vdW-DF-cx predicts that a Cd substitutional on Ti (Cd_Ti) in AlB2-type B2Ti (1/8 substitution) (remark: doubtful: it includes the strain energy of another functional's geometry) has a substitution energy of 6.8 eV. DFT (r2SCAN) gives a B substitutional on C (B_C) in AlCY3 in Pm-3m (1/8 substitution) a substitution energy of 1.9 eV. hybrid DFT (HSE06) predicts that a Si substitutional on Ge (Si_Ge) in AlAsGeSr2 in P-1 (1/6 substitution) has a substitution energy of 0.5 eV. hybrid DFT (HSE06) gives a Nb substitutional on Zr (Nb_Zr) in GePd9Zr2 in P4/mmm (1/4 substitution) a substitution energy of 2.1 eV. DFT (r2SCAN) predicts that K substituting for Ba in BaW2O6 in C2/m (1 in 4) has a substitution energy of 3.3 eV. DFT-PBEsol predicts that a C substitutional on O (C_O) in La5OSn3 in P63/mcm (1/4 substitution) has a substitution energy of 5.5 eV. r2SCAN+SOC predicts that a Sn substitutional on In (Sn_In) in BaCa2In2Mg2 in R-3m (1/8 substitution) has a substitution energy of -0.7 eV. hybrid DFT (HSE06) predicts that Li substituting for Zn (site 3 of 5) in CdZn5S3Se3 in Cm (1 in 15) (remark: doubtful: it includes the strain energy of another functional's geometry) has a substitution energy of 0.9 eV. hybrid DFT (HSE06) predicts that a Cu substitutional on Ir (Cu_Ir) in IrPdTi6 in Pm-3 (1/4 substitution) has a substitution energy of 2.1 eV. r2SCAN+SOC predicts that a Cd substitutional on In (Cd_In) in InPt6W in P4/mmm (1/4 substitution) (remark: doubtful: it includes the strain energy of another functional's geometry) has a substitution energy of 0.2 eV. hybrid DFT (HSE06) gives an Ag substitutional on Sn (Ag_Sn) in ordered Sn0.25Ge0.75Se0.25Te0.75 in Pm (1/4 substitution) (remark: doubtful: it includes the strain energy of another functional's geometry) a substitution energy of 0.3 eV. PET-OMat-S (machine-learned potential) gives an In substitutional on Au (In_Au) in AuCa2Cu3Ge4 in P-4m2 (1/4 substitution) a substitution energy of 0.6 eV.